With HSE06 on r2SCAN geometries, we obtain for an O atom (bonded to 3 Ga; to 2 Ga and 1 Zn without the defect; 2.50 Å from the defect) at interstitial H (charge -1; as H on metal; nearest metals Zn at 1.7 Å, Ga at 1.7 Å, Ga at 2.6 Å, Ga at 2.6 Å and Ga at 3.3 Å) in amorphous oxide of Ga and Zn in the atomic ratio 5:1 (remark: such values missed their lab check; a learned potential made the glass; usually not the lowest form at this charge; the sign means little, as η is near 1) a ¹⁷O C_Q of -3.72 MHz. With LAK on r2SCAN geometries, we obtain for an O atom (bonded to 3 In and 1 Ga; 3.14 Å from the defect) at an O vacancy holding two H (charge +2; as one H on metal and a hydroxyl; the missing O was bonded to 2 Ga; nearest metals Ga at 1.8 Å, Ga at 2.0 Å, Ga at 2.7 Å, In at 3.3 Å and In at 3.5 Å) in amorphous oxide of In and Ga in the atomic ratio 1:2 (remark: such values missed their lab check; a learned potential made the glass) a ¹⁷O C_Q of 1.27 MHz. With LAK on r2SCAN geometries, we obtain for an O atom (bonded to 1 In and 2 Zn; to 1 In and 3 Zn without the defect; 2.99 Å from the defect) at two interstitial H from a split H2 (charge 0; as one H on metal and a hydroxyl; the metals nearest to either H are Zn at 1.6 Å, Zn at 1.7 Å, In at 2.6 Å, Zn at 2.6 Å and In at 2.6 Å) in amorphous oxide of In and Zn in the atomic ratio 2:1 (remark: such values missed their lab check; a learned potential made the glass) a ¹⁷O C_Q of 3.82 MHz. With LAK on r2SCAN geometries, we obtain for an O atom (bonded to 1 In, 1 Ga and 1 Zn; 3.71 Å from the defect) at an O vacancy holding one H (charge +1; as H on metal; the missing O was bonded to 2 Ga and 1 Zn; nearest metals Ga at 1.8 Å, Zn at 2.2 Å, Ga at 2.9 Å, Zn at 3.1 Å and Zn at 3.2 Å) in amorphous In-Ga-Zn oxide (In:Ga:Zn = 1:1:2) (remark: such values missed their lab check; a learned potential made the glass; includes a lasting rearrangement of the glass) a ¹⁷O C_Q of 3.58 MHz. With r2SCAN with semicore states, we obtain for an O atom (bonded to 2 In and 2 Ga at 1.89 to 2.47 Å) in amorphous oxide with a metal composition of In:Ga:Zn = 3:2:1 (no defects, quench #8) (remark: such values missed their lab check; a learned potential made the glass) a ¹⁷O C_Q of 3.97 MHz. Calculations on an O atom (bonded to 2 In and 1 Ga; 2.58 Å from the defect) at an O vacancy holding two H (charge 0; as two H on metals; the missing O was bonded to 2 In, 1 Ga and 1 Zn; nearest metals In at 2.0 Å, In at 2.2 Å, Ga at 2.3 Å, Zn at 2.8 Å and Ga at 3.3 Å) in amorphous oxide with a metal composition of In:Ga:Zn = 3:1:2 with LAK on r2SCAN geometries (remark: such values missed their lab check; a learned potential made the glass; includes a lasting rearrangement of the glass) yield a ¹⁷O C_Q of 4.74 MHz. Calculations on an O atom (bonded to 2 Ga and 1 Zn at 1.80 to 1.95 Å) in amorphous oxide of Ga and Zn in the atomic ratio 1:1 (no defects, quench #6) with LAK on r2SCAN geometries (remark: such values missed their lab check; a learned potential made the glass) yield a ¹⁷O C_Q of 4.60 MHz. Calculations on an O atom (bonded to 3 Ga at 1.89 to 1.98 Å) in amorphous In-Ga oxide (In:Ga = 1:1) (defect-free, quenched sample 7) with LAK on r2SCAN geometries (remark: such values missed their lab check; a learned potential made the glass) yield a ¹⁷O C_Q of 5.62 MHz. Calculations on an O atom (bonded to 1 Ga and 3 Zn; 2.94 Å from the defect) at an O vacancy holding two H (charge +2; as one H on metal and a hydroxyl; the missing O was bonded to 1 Ga and 3 Zn; nearest metals Zn at 1.7 Å, Zn at 2.0 Å, Zn at 2.9 Å, Ga at 3.0 Å and Zn at 3.1 Å) in amorphous oxide of Ga and Zn in the atomic ratio 1:2 with HSE06 on r2SCAN geometries (remark: such values missed their lab check; a learned potential made the glass; includes a lasting rearrangement of the glass) yield a ¹⁷O C_Q of 4.70 MHz. Calculations on an O atom (bonded to 1 In, 1 Ga and 2 Zn at 1.83 to 2.37 Å) in amorphous oxide with a metal composition of In:Ga:Zn = 4:1:1 (no defects, quench #5) with r2SCAN with semicore states (remark: such values missed their lab check; a learned potential made the glass) yield a ¹⁷O C_Q of 3.51 MHz. Calculations on an O atom (bonded to 1 In, 1 Ga and 1 Zn; 3.78 Å from the defect) at an O vacancy holding two H (charge 0; as two H on metals; the missing O was bonded to 2 In and 2 Ga; nearest metals Ga at 2.2 Å, In at 2.3 Å, In at 2.4 Å, Ga at 2.5 Å and In at 3.4 Å) in amorphous oxide with a metal composition of In:Ga:Zn = 2:3:1 with LAK on r2SCAN geometries (remark: such values missed their lab check; a learned potential made the glass) yield a ¹⁷O C_Q of 4.86 MHz. Calculations on an O atom (bonded to 1 In and 2 Ga; 3.16 Å from the defect) at an O vacancy (charge 0; the missing O was bonded to 1 In and 2 Ga; nearest metals In at 1.4 Å, Ga at 1.5 Å, Ga at 2.5 Å, In at 3.4 Å and Ga at 3.6 Å) in amorphous oxide of In and Ga in the atomic ratio 1:5 with r2SCAN meta-GGA (remark: such values missed their lab check; a learned potential made the glass) yield a ¹⁷O C_Q of 6.00 MHz and an asymmetry parameter η of the electric field gradient tensor of 0.15. With HSE06 on r2SCAN geometries, we obtain for an O atom (bonded to 2 In and 1 Ga; 2.68 Å from the defect) at interstitial H (charge -1; as a hydroxyl; nearest metals Zn at 2.6 Å, In at 2.6 Å, Ga at 2.6 Å, Zn at 2.6 Å and Ga at 2.7 Å) in amorphous oxide with a metal composition of In:Ga:Zn = 5:1:3 (remark: such values missed their lab check; a learned potential made the glass; it may ionize in a larger cell; metals trap two of the electrons, and in HSE06 such forms are almost never as stable as charge +1; includes a lasting rearrangement of the glass; the sign means little, as η is near 1) a ¹⁷O C_Q of 5.28 MHz. Calculations on an O atom (bonded to 3 In at 2.11 to 2.19 Å) (the lower in coupling of 2 such) in a-In2O3 (no defects, quench #7) with LAK on r2SCAN geometries (remark: such values missed their lab check; a learned potential made the glass; the sign means little, as η is near 1) yield a ¹⁷O C_Q of 1.85 MHz. With r2SCAN with semicore states, we obtain for an O atom (bonded to 1 In and 2 Zn at 1.92 to 2.04 Å) in amorphous oxide of In and Zn in the atomic ratio 1:1 (no defects, quench #7) (remark: such values missed their lab check; a learned potential made the glass) a ¹⁷O C_Q of 6.29 MHz. Calculations on an O atom (of a hydroxyl; neighbours Zn at 2.02 Å (which has 4 O), In at 2.15 Å (6 O), In at 2.26 Å (6 O); H at 1.003 Å; 1.0 Å from the defect) at interstitial H (charge +1; as a hydroxyl; nearest metals Zn at 2.2 Å, Zn at 2.5 Å, In at 2.6 Å, In at 2.6 Å and In at 2.8 Å) in amorphous oxide of In and Zn in the atomic ratio 1:2 with HSE06 on r2SCAN geometries (remark: such values missed their lab check; a learned potential made the glass) yield a ¹⁷O C_Q of -4.17 MHz and an asymmetry parameter η of the electric field gradient tensor of 0.42.